Crystal & Space group & Theory & Result \\
\hline
Zr2ZnGa3 intermetallic & Fmmm & DFT-r2SCAN & real permittivity ε′ at 633 nm 6.7; dielectric loss factor ε″ at 633 nm wavelength 18 \\
Na2Ag2TiS4 & I-42m & r2SCAN+rVV10 & electron DOS effective mass 4.5 m₀; effective density of states in the conduction band at 300 K 2.4e+20 cm⁻³; energy separation to the next conduction band 0.01 eV; m_h* 0.87 m₀; m*_DOS,h 2.5 m₀; effective density of states for holes at T = 300 K 1e+20 cm⁻³ \\
yttrium cobalt germanide YCo4Ge & Cmmm & DFT-r2SCAN & occupation n_4p per Ge atom 3.3; germanium 4p band centre (filled states only, Fermi level at zero) -3.87 eV \\
Cs2KBr3 & P-3m1 & r2SCAN+rVV10 & occupation n_5p per Cs atom 6.0; barycentre of the filled part of the Cs 5p band referenced to the valence band edge E_v -6.32 eV; occupation n_3p per K atom 6.0; barycentre of the filled part of the K 3p band referenced to the valence band edge E_v -11.47 eV; occupation n_4p per Br atom 5.8; barycentre of the filled part of the Br 4p band referenced to the valence band edge E_v -0.37 eV \\
Y5Mg4Zn intermetallic & P4/mmm & DFT-r2SCAN & real permittivity ε′ at 633 nm -2.1; dielectric loss factor ε″ at 633 nm wavelength 17 \\
C3H11Br3InNSi & P21/c & r2SCAN+rVV10 shifted to the HSE06 gap & refractive index at 589 nm in a direction 35° from the a axis 1.70; principal index of refraction at λ = 589 nm with vibration direction 51° from c 1.74; b-axis refractive index at 589 nm 1.75 \\
strontium calcium cadmium bromide SrCaCdBr6 & P-31c & r2SCAN+rVV10 & occupation n_4d per Cd atom 10; barycentre of the filled part of the Cd 4d band referenced to the valence band edge E_v -6.87 eV; occupation n_4p per Br atom 5.7; barycentre of the filled part of the Br 4p band referenced to the valence band edge E_v -1.14 eV \\
Tl2MgSn2S6 & C2/m & r2SCAN+rVV10 shifted to the HSE06 gap & computed optical absorption onset relative to E_g 0.70 eV; photon energy hν at the 10 per micron onset of direct absorption 2.61 eV; direct absorption coefficient at 589 nm 0.15 per μm; ideal solar cell efficiency for a 0.5 μm thick absorber with direct absorption only 12.0 % \\